Formula  Symmetry  System  Theory  Result
AlB6N4P3  #160  -  MACE-MPA-0 (machine-learned potential)  E_f -0.44 eV atom⁻¹
BaAgIn2Ge  #44  on the lattice of BaMgIn2Ge  HSE  density of states within about 0.2 eV of the Fermi energy 0.260 states/eV per atom
TaNi6Ga  #187  -  r²SCAN  average volume per atom 11.5 Å3/atom
HfTiNbPd  P4mm  -  r²SCAN  average volume per atom 17.6 Å3/atom